r²SCAN predicts that CsTa3Mo6Si18N36 (P-6m2) has a shear modulus of 43 GPa and a Young's modulus of 109 GPa. r²SCAN gives HfPt5Zn (P4/mmm) a shear modulus of 81 GPa and a Young's modulus of 213 GPa. r2SCAN+rVV10 predicts that ordered Ba0.25Sr0.75O2 (Cmmm) has a shear modulus of 48 GPa and a Young's modulus of 123 GPa. r²SCAN gives Cu2ZnGeO4 (P2/c) a shear modulus of 58 GPa and a Young's modulus of 156 GPa. r2SCAN+rVV10 predicts that La2RuIr3 (P-3m1) has a shear modulus of 48 GPa and a Young's modulus of 132 GPa. r²SCAN gives LiAlSnSiN4 (P2_1/c) a shear modulus of 94 GPa and a Young's modulus of 236 GPa. r²SCAN predicts that MgScReN4 (Cmcm) has a shear modulus of 75 GPa and a Young's modulus of 193 GPa. r2SCAN+U gives ZnW2O6 (Pmn2_1) a shear modulus of 74 GPa and a Young's modulus of 191 GPa. r2SCAN+rVV10 predicts that CdF2·H2O (P21) has a shear modulus of 18 GPa and a Young's modulus of 48 GPa. r2SCAN+rVV10 gives Cs2GaTaSe4S (C2) a shear modulus of 5 GPa and a Young's modulus of 15 GPa. r²SCAN predicts that CaYAlO4 (calcium yttrium aluminate) (I4mm) has a shear modulus of 116 GPa and a Young's modulus of 287 GPa. r2SCAN+U gives Cd2Fe3RhO8 (R-3m) a shear modulus of 46 GPa and a Young's modulus of 127 GPa.